DFT results

1. Rb2PdHg2Cl8 [C2/m], +1.5% shear strain between [010] and [001]: GGA-PBEsol theoretical direct band gap 1.835 eV